Within r2SCAN+rVV10, LaSnI [R-3m] is found to have an energy relative to the most stable decomposition products of 142 meV atom⁻¹ and an electronic density of states at the Fermi level N(E$_{F}$) of 0.36 per eV per atom.
CsNb$_{3}$Bi$_{2}$Sb$_{3}$ [#194] was studied in r2SCAN+rVV10, where its energy relative to the most stable decomposition products equals 43 meV atom⁻¹ and its electronic density of states at the Fermi level N(E$_{F}$) equals 0.51 per eV per atom.
PbCuI$_{3}$ [#164] was studied in r2SCAN+rVV10, where its energy relative to the most stable decomposition products equals 33 meV atom⁻¹.
Within r2SCAN+rVV10, CdP2H6Br2 [C2/m] is found to have an energy relative to the most stable decomposition products of -22 meV atom⁻¹.
ordered Cs$_{0.5}$K$_{0.5}$MgF$_{3}$ [#123] was studied in r2SCAN, where its energy relative to the most stable decomposition products equals 37 meV atom⁻¹ and its cohesive energy of the solid equals 4.52 eV/atom.
Within PBE, Sr$_{2}$Y$_{2}$Cu$_{13}$ [#166] is found to have an energy relative to the most stable decomposition products of 63 meV atom⁻¹.
CsBa$_{2}$PtAg$_{5}$ [#187] was studied in r2SCAN, where its energy relative to the most stable decomposition products equals 63 meV atom⁻¹.
Within r2SCAN, Ca$_{6}$AlSbO$_{2}$ [#123] is found to have an energy relative to the most stable decomposition products of 12 meV atom⁻¹, a cohesive energy of the solid of 4.12 eV/atom and an electronic density of states at the Fermi level N(E$_{F}$) of 0.08 per eV per atom.
Within r2SCAN+rVV10, KAgCa$_{2}$Cl$_{6}$ [#63] is found to have an energy relative to the most stable decomposition products of 32 meV atom⁻¹.
BiScO$_{4}$ [#13] was studied in r2SCAN+rVV10, where its energy relative to the most stable decomposition products equals 18 meV atom⁻¹.
BaNiP [#62] was studied in r2SCAN, where its energy relative to the most stable decomposition products equals 59 meV atom⁻¹ and its electronic density of states at the Fermi level N(E$_{F}$) equals 0.56 per eV per atom.
Within r2SCAN+rVV10, BaGa2SiTe6 [I222] is found to have an energy relative to the most stable decomposition products of 43 meV atom⁻¹.
Within r2SCAN+U, NaNi2MnO6 [C2] is found to have an energy relative to the most stable decomposition products of 34 meV atom⁻¹.
Within r2SCAN, Ti5(CN2)N5 [P4/mmm] is found to have an energy relative to the most stable decomposition products of 57 meV atom⁻¹, a cohesive energy of the solid of 6.41 eV/atom and an electronic density of states at the Fermi level N(E$_{F}$) of 0.22 per eV per atom.
LaAgSi [#194] was studied in r2SCAN, where its energy relative to the most stable decomposition products equals -23 meV atom⁻¹ and its electronic density of states at the Fermi level N(E$_{F}$) equals 0.15 per eV per atom.
YInF$_{6}$ [#38] was studied in r2SCAN+rVV10, where its energy relative to the most stable decomposition products equals 55 meV atom⁻¹.